[ωB97M-V//r²SCAN+rVV10] amorphous SiO2 with 4.1 OH per nm², reaction O-H* + O-Si(nPr)(OMe)2* → (O)2Si(nPr)(OMe)* + MeOH (later ligand exchange; following O-H* + Si(nPr)(OMe)3 → O-Si(nPr)(OMe)2* + MeOH; the grafted Si is bonded to one O of the surface), 1.45 nm² cell (remark: r2SCAN+rVV10 missed its lab check on barriers; one patch of a glass that a learned potential made; the saddle covers only part of the step): energy barrier = 1.42 eV, ΔE‡_rev (adsorbed products) = 1.06 eV
[r²SCAN+rVV10] H-passivated Si(001)-(2×1) with nonrebonded SB step edges, reaction H* + H* → H2(g) (recombinative desorption) at two neighbouring atoms of a step's edge (Si-H and Ge-H), 4.73 nm² cell (remark: this method missed its lab check on barriers; a spin crossing wasn't calculated; a state with two lone dangling bonds may have a lower, spin-polarized form): energy barrier = 2.21 eV, ΔE‡_rev (adsorbed products) = 0.01 eV
[RPBE//r²SCAN+rVV10] Si(100)-(2×1), with one H on each dimer atom, etch step (*Si)2SiF2 + HF(g) + HF(g) → (*Si)SiF3 + *SiH + HF(g) (HF breaking the Si-Si back bond, with a second HF as the proton's relay; once the site has reacted with 1 HF), 1.18 nm² cell (remark: r2SCAN+rVV10 missed its lab check on barriers; other bonds change too): activation barrier relative to the adsorbed state = 1.85 eV, apparent activation barrier relative to the separated reactants = 1.68 eV, barrier for the reverse step, starting from the adsorbed products = 2.42 eV
[HSE06-D3(BJ)//r²SCAN+rVV10] amorphous Si3N4 with 4.3 F and 4.3 NH per nm², reaction RuO4 → RuO3* + O* (with further changes of bonds, opening one of the surface's Si-N bonds), 1.16 nm² cell (remark: r2SCAN+rVV10 missed its lab check on barriers; a higher saddle may lie on the way; an unconfirmed saddle; its edge-sharing tetrahedra may be unusually reactive; one patch of a glass that a learned potential made; the slab has a lower form): activation energy from the adsorbed state = 1.15 eV, ΔETS (vs. separated reactants) = 0.52 eV